Computed values

- a bilayer of MoSSe (Se-Mo-S from the bottom) on MoSSe (S-Mo-Se from the bottom) midway between AbA BcB and AbA CaC stacking, sites lettered from the bottom, anions in capitals, in an applied vertical field D/ε0, positive upward, atoms held fixed: DFT (LDA) (remark: not checked against measurements) relative energy with respect to AbA BcB stacking at a field of -2 V/nm 17.96 meV per unit cell, relative energy with respect to AbA BcB stacking at a field of -1 V/nm 17.73 meV per unit cell, relative energy with respect to AbA BcB stacking at a field of -0.4 V/nm 17.59 meV per unit cell, relative energy with respect to AbA BcB stacking at a field of 0 V/nm 17.49 meV per unit cell, relative energy with respect to AbA BcB stacking at a field of 0.4 V/nm 17.39 meV per unit cell, relative energy with respect to AbA BcB stacking at a field of 1 V/nm 17.24 meV per unit cell
- parallel bilayer of WS2 on MoS2 midway between AbA BcB and AbA CaC stacking, registry given from bottom to top, anions as capital letters, strained to the same lattice parameter, out-of-plane external E-field D/ε0, upward taken as positive, nuclei clamped: r2SCAN+rVV10 (remark: not checked against measurements) relative energy with respect to AbA BcB stacking at a field of -2 V/nm 14.15 meV per unit cell, relative energy with respect to AbA BcB stacking at a field of -1 V/nm 13.92 meV per unit cell, relative energy with respect to AbA BcB stacking at a field of -0.4 V/nm 13.78 meV per unit cell, relative energy with respect to AbA BcB stacking at a field of 0 V/nm 13.68 meV per unit cell, relative energy with respect to AbA BcB stacking at a field of 0.4 V/nm 13.58 meV per unit cell, relative energy with respect to AbA BcB stacking at a field of 1 V/nm 13.44 meV per unit cell
- parallel MoS2 bilayer at 50% of the in-plane displacement from AbA BcB to AbA CaC, stacking listed bottom to top, anions in uppercase, under an out-of-plane electric field D/ε0, positive pointing up, fixed atomic positions: rev-vdW-DF2 (remark: not checked against measurements) relative energy with respect to AbA BcB stacking at a field of -2 V/nm 16.79 meV per unit cell, relative energy with respect to AbA BcB stacking at a field of -1 V/nm 16.50 meV per unit cell, relative energy with respect to AbA BcB stacking at a field of -0.4 V/nm 16.33 meV per unit cell, relative energy with respect to AbA BcB stacking at a field of 0 V/nm 16.21 meV per unit cell, relative energy with respect to AbA BcB stacking at a field of 0.4 V/nm 16.09 meV per unit cell, relative energy with respect to AbA BcB stacking at a field of 1 V/nm 15.90 meV per unit cell
- a parallel bilayer of MoSe2 on WSe2 in AbA CaC stacking, sites lettered from the bottom, anions in capitals, strained to a common lattice, in an applied vertical field D/ε0, positive upward, atoms held fixed: r2SCAN+rVV10 (remark: not checked against measurements) relative energy with respect to AbA BcB stacking at a field of -2 V/nm 2.05 meV per unit cell, relative energy with respect to AbA BcB stacking at a field of -1 V/nm 1.55 meV per unit cell, relative energy with respect to AbA BcB stacking at a field of -0.4 V/nm 1.25 meV per unit cell, relative energy with respect to AbA BcB stacking at a field of 0 V/nm 1.05 meV per unit cell, relative energy with respect to AbA BcB stacking at a field of 0.4 V/nm 0.85 meV per unit cell, relative energy with respect to AbA BcB stacking at a field of 1 V/nm 0.55 meV per unit cell